DFT results

At the r²SCAN level, a substitutionally disordered alloy of Ti₀.₇₅V₀.₂₅N (space group Fm-3m, No. 225) shows an energy of formation of -1.77 eV per atom. At the r2SCAN with HSE06 band edges level, Li on Mg's site in Mg4ZnO5 (space group C2/m) (site 4i at 0.2 0 0.8) (remark: further charges may be stable) shows an emission width at 300 K (electron capture at charge 0) of 0.64 eV. At the r²SCAN level, a (101) slab of PuWC₂ (space group Pnma, No. 62) (terminated by Pu over C) shows a surface energy of 2.04 J/m². According to r2SCAN+U, a (11-23) slab of huntite-type samarium ferroborate (terminated by half a plane of O over half a plane of Fe, B, 2 O, half a plane of O, O, half a plane of B, Fe, 2 O, 2 O, B (out of BO) and 2 Fe, from the bulk band edges) (remark: 4f levels left out) has an electron affinity of 4.46 eV. According to HSE, a pair made of a Si-for-Al substitution and a Si-for-Al substitution in alpha-alumina has a net spin moment (charge +2) of 0 μB and a net spin moment (charge -2) of 0 μB. According to HSE, a substitutionally disordered alloy of GdGa₀.₂₅Ti₀.₇₅O₃ (space group Pnma, No. 62) has a computed band gap of 2.23 eV. According to r2SCAN with HSE06 band edges, a vacant Ge site in ordered MgSn₀.₅Ge₀.₅P₂ (space group I-4, No. 82) has a unpaired electrons (charge +2) of 0.00, a unpaired electrons (charge +1) of 1, a unpaired electrons (charge 0) of 0.00 and a unpaired electrons (charge -2) of 0.00. At the r²SCAN level, a (001) slab of CaNiGa₆ (space group P4/mmm, No. 123) (terminated by half a plane of Ca over Ga) shows a work function of 3.48 eV. At the r²SCAN level, a neutral vacant C site in strontium thiocyanate (Sr(SCN)₂) (space group C2/c, No. 15) (C-rich) shows a defect formation energy of 1.92 eV. According to r²SCAN, a neutral vacant Li site in alpha-LiFeO2-type lithium indium oxide (Li-rich) has a defect formation energy of 4.66 eV. According to r²SCAN, a (111) slab of LiBa₂Cu₃O₆ (space group Fmmm, No. 69) (terminated by O over LiCu₂O₃) has a moment within spheres of topmost atoms (Cu) of 0.05 μB. At the r²SCAN level, a (110) slab of tetragonal barium molybdate (terminated by O over O) shows a surface energy of 0.62 J/m². At the r2SCAN with HSE06 band edges level, an Al-for-Zn substitution in Zn₃BeSe₄ (space group P-43m, No. 215) (remark: further charges may be stable) shows a transition level above valence band (+1/-1) of 2.95 eV and a transition level below conduction band (+1/-1) of 0.04 eV. At the r²SCAN level, the (100) surface of AlTa2O6 (space group P42/mnm) (ending in O over 2 O) shows a surface energy of 1.23 J/m². At the HSE level, a (100) slab of C₁₀H₁₈O₄Sn₂ (space group P-1, No. 2) (terminated by H (out of H₃C₂O₂) over H₂C (out of H₃C), H, C, Sn, 2 H, H (out of H₃C), H₄O, C, H₃C, H₂C₂O₂ (out of H₃C₂O₂) and C, from the bulk band edges) shows an ionization potential of 5.88 eV. According to r²SCAN, a (10-10) slab of Ho₃Mn₃Ga₂Si (space group P-62m, No. 189) (terminated by Ho over Ga and Mn) has a mean surface energy of 1.63 J/m² and a mean tensile surface stress averaged over directions of 1.4 N/m. At the r2SCAN+U level, a (010) slab of rubidium vanadyl phosphate (RbVO(PO₄)) (space group P2₁2₁2₁, No. 19) (terminated by O over P, 2 O and O, from the bulk band edges) shows an electron affinity of 4.74 eV. According to HSE, a pair made of a F-for-O substitution and a P-for-Si substitution in hafnon (hafnium silicate) has a metastable transition level above valence band (-1/-2) of 5.50 eV, a metastable transition level below conduction band (-1/-2) of 1.74 eV, a metastable transition level above valence band (-2/-3) of 6.89 eV, a metastable transition level below conduction band (-2/-3) of 0.35 eV, a metastable transition level above valence band (-3/-4) of 5.61 eV and a metastable transition level below conduction band (-3/-4) of 1.63 eV. At the r²SCAN level, the (100) surface of KH2PO4 (space group Fdd2) (ending in O over HO, from the bulk band edges) shows an electron affinity of 1.50 eV. At the r²SCAN level, a (0001) slab of NbCrGe (space group P-62m, No. 189) (terminated by Nb₃Ge over Cr₃Ge₂) shows a work function of 3.70 eV. At the r2SCAN+U level, the (10-1) surface of KMnHP3O10 (space group C2/c) (ending in O (out of PO) over P (out of PO) and 2 O) shows a moment within spheres of topmost atoms (Mn) of 3.33 μB. According to r²SCAN, a (100) slab of Fe₃Co (space group P4/mmm, No. 123) (terminated by 2 Fe over FeCo) has a work function of 4.87 eV. According to r2SCAN+rVV10 with HSE06 band edges, a F-for-Se substitution in β-indium monoselenide (remark: further charges may be stable) has a transition level above valence band (+1/-1) of 0.84 eV and a transition level below conduction band (+1/-1) of 0.36 eV. At the HSE level, a (10-12) slab of ScAlTeO₆ (space group P-31c, No. 163) (terminated by 2 O over 2 O and AlTe, from the bulk band edges) shows an ionization potential of 8.88 eV.